formula	symmetry	case	functional	remark	computed band gap [eV]	measured
NiO	Fm-3m	(110) surface, 4.5 Å film	optB86b-vdW	not the ground state	0.00	bulk NiO (rock salt, Fm-3m): band gap = 3.7 eV